CuAg2 [P4/nmm] | r2SCAN | mean atoms-in-molecules (AIM) charge on Cu: 0.05 e | mean atoms-in-molecules (AIM) charge on Ag: -0.03 e
AuZr₄S₈ [F-43m, #216] | r2SCAN | mean atoms-in-molecules (AIM) charge on Au: 0.30 e | mean atoms-in-molecules (AIM) charge on Zr: 2.14 e | mean atoms-in-molecules (AIM) charge on S: -1.11 e
Sn₆TeSe₂S₃ [C2/m, #12] | r²SCAN+rVV10 | mean atoms-in-molecules (AIM) charge on Sn: 0.93 e | mean atoms-in-molecules (AIM) charge on Te: -0.70 e | mean atoms-in-molecules (AIM) charge on Se: -0.89 e | mean atoms-in-molecules (AIM) charge on S: -1.04 e
Nb₃Mo₄Cr [P4/mmm, #123] | r2SCAN | mean atoms-in-molecules (AIM) charge on Nb: 0.58 e | mean atoms-in-molecules (AIM) charge on Mo: -0.48 e | mean atoms-in-molecules (AIM) charge on Cr: 0.17 e